Crystal; Space group; System; Method; Fraction of the ballistic conductance carried by surface states (more than 75% of their weight within 5 Å of the surface) [%]
tetragonal Al3Zr (zirconium trialuminide); I4/mmm; freestanding 3.66 nm thick membrane with (001) surface orientation, made, D0_23, 25-layer slab, both surfaces Al-terminated, cut 2.14 Å above the underlying Al/Zr layer, T = 300 K, transport along [010], atomic-sphere projection; r2SCAN; 11